First-principles data

Calculations on CsRbAgInF6 (F-43m) with PBEsol (remark: doubtful) yield a directionally averaged hole effective mass (harmonic mean) of 1.929 m₀.

With rSCAN, we obtain for a 2D sheet of BiSbTe3 (strained +0.75% along both in-plane axes) a directionally averaged hole effective mass (harmonic mean) of 0.577 m₀.

Calculations on ordered ZnTe0.5S0.25Se0.25 (Amm2) (at a pressure of 4 GPa) with PBEsol yield a directionally averaged hole effective mass (harmonic mean) of 0.220 m₀.

With PBEsol, we obtain for InN8Sc6Y (C2/m) (+3% (001) biaxial strain, out-of-plane dimension fixed) a directionally averaged hole effective mass (harmonic mean) of 0.385 m₀, an energy relative to the unstrained structure of 28.92 meV atom⁻¹ and an average in-plane normal stress (+ tensile, − compressive) of 12.44 GPa.

Calculations on GeSSeZn (P-6m2) (at a pressure of 1.5 GPa) with rev-vdW-DF2 yield a directionally averaged hole effective mass (harmonic mean) of 0.499 m₀.

With PBEsol, we obtain for Li8PbO6 (R-3) (+2.25% shear strain between [1-100] and [0001]) (remark: doubtful) a directionally averaged hole effective mass (harmonic mean) of 1.531 m₀.

Calculations on BLiS2 (R3m) (at a pressure of 6 GPa) with PBE yield a directionally averaged hole effective mass (harmonic mean) of 0.796 m₀.

Calculations on AlInO3 (R32) with PW91 (remark: doubtful) yield a directionally averaged hole effective mass (harmonic mean) of 1.727 m₀.